Within r²SCAN, a (101) slab of Al2SiS (space group I-42d, no. 122) is found to have an E_surf of 0.92 J m⁻².
BiOS (space group I4/mmm) was studied in BSE on r2SCAN, where its X-ray linear dichroism (XLD) at the sulfur K edge equals 0.84 Mb and its energy of the first S K-edge peak below the conduction band minimum (BSE) equals 0.2 eV.